Computed values

SnS2O8 in C2/m, at 3 GPa by r2SCAN+rVV10 (remark: doubtful) → directionally averaged hole effective mass (harmonic mean) 4.022 m0
orthorhombic I in Cmce by r2SCAN+D3(BJ) (remark: doubtful) → directionally averaged hole effective mass (harmonic mean) 1.470 m0